{"compound": "Ga3Al2As5", "space_group": "#1", "system": "neutral Al vacancy (V_{Al}) (site 1 of 2), calculated in a cell of 30 atoms", "method": "GGA-PBEsol", "average outward relaxation of the first-neighbor shell around the defect [Å]": -0.247, "largest displacement magnitude among host-lattice atoms [Å]": 0.300}
{"compound": "LiRuGa2", "system": "slab model of the (110) surface, thickness: approx. 11 Å", "method": "GGA-PBE", "mean density of states in a window of roughly ±0.2 eV centred on EF [states/eV per atom]": 0.465}
{"compound": "MgNSe3", "space_group": "#148", "system": "two-dimensional (2D) nanosheet, N = 2 layers", "method": "PBE+D3(BJ)", "energy of cleavage [J m-2]": 0.45}
{"compound": "rock-salt silver monochloride", "system": "(110)-oriented surface, slab thickness = 15.4 Å", "observed": "bulk AgCl (Fm-3m): smallest direct gap 5.15 eV (single crystal, direct transition at zone centre)", "method": "HSE06", "calculated min. direct gap [eV]": 2.462}